First-principles data

MS-PBEl run on uranium trialuminide (111) (space group Pm-3m, no. 221), 9.7 Å thin film (remark: not the ground state) finished: D(E) averaged from about 0.2 eV below to about 0.2 eV above EF = 1.547 states/eV per atom, near-EF spin polarization = 52.45 %, maximum spin magnetic moment on a single atom = 2.192 μ_B